{"formula": "plasma-free ALD of Rh on Rh(111) with (C5H4Et)Rh(CO)2 pulsed first, O2 second and CH3OH third", "case": "doses: 10 Pa for 2 s then 100 Pa for 10 s then 100 Pa for 10 s, with 5 s purges", "xc": "a mean-field microkinetic model on rev-vdW-DF2 (worse than guessing on published processes)", "remark": "this model missed its lab check; the model has no sink for the precursor's carbon, so any that stays limits growth; no growth of Rh, with solid C favoured; that may be false, as this functional puts deposition too far uphill", "net Rh deposition per ALD cycle at 100 °C [atoms/nm²]": 0.00}